{"formula": "Ni2SnSb", "sg": "P-6m2", "xc": "MACE-MPA-0 (machine-learned potential)", "second-order elastic constant C44 [GPa]": 70.13, "ν (Hill average)": 0.292, "aggregate compressional wave velocity V_P [km s⁻¹]": 4.533, "isotropic aggregate V_S [km s⁻¹]": 2.459, "Debye temperature (elastic) [K]": 313.7}
{"formula": "Cd4Se3Te", "sg": "#115", "case": "neutral V_Te, 32-atom cell, μ_i = μ_i(pure element)", "xc": "r²SCAN", "defect formation energy [eV]": 2.86}
{"formula": "MgPd6Ag5", "sg": "Cmmm", "xc": "HSE", "remark": "doubtful: it includes the strain energy of another functional's geometry", "formation energy per atom [eV atom⁻¹]": -0.26}
{"formula": "Y4Co4Ga", "sg": "#12", "xc": "r²SCAN", "density of states N(E) averaged over approximately E_F ± 0.2 eV [states/eV per atom]": 0.947}
{"formula": "Ti2Ag5", "sg": "#139", "case": "(110) face, 4.1-Å-thick slab", "xc": "HSE", "remark": "doubtful: it includes the strain energy of another functional's geometry", "surface energy γ [J/m2]": 1.33}
{"formula": "Pt2Te3Se", "sg": "#26", "xc": "MS1", "density of states N(E) averaged over approximately E_F ± 0.4 eV [states/eV per atom]": 0.372}
{"formula": "Fe4AlSi3", "sg": "P4/mmm", "case": "neutral Fe vacancy, 32-atom cell", "xc": "r2SCAN+rVV10", "density of states N(E) averaged over approximately E_F ± 0.4 eV [states/eV per atom]": 0.455}
{"formula": "Ta4Rh5", "case": "(100)-oriented slab, ≈8-Å-thick layer, film plane {110} in the underlying cubic frame", "xc": "HSE", "density of states N(E) averaged over approximately E_F ± 0.2 eV [states/eV per atom]": 0.636}
{"formula": "beta-silver cadmium iodide", "sg": "#121", "xc": "r²SCAN", "volume [A^3/atom]": 38.5}
{"formula": "BeZnHg3Te5", "sg": "#1", "xc": "HSE", "mean interatomic distance between mercury and its 4 nearest neighbouring atoms [Å]": 2.833}
{"formula": "LiMgPdSn", "sg": "#216", "case": "(110) face, 9.1-Å-thick slab", "xc": "r2SCAN+rVV10", "work function [eV]": 3.68}
{"formula": "Rh6Sn6SbS5", "sg": "#1", "case": "two solute atoms far from each other", "xc": "r2SCAN+rVV10", "calculated HOMO-LUMO energy gap ΔE_HL [eV]": 0.000}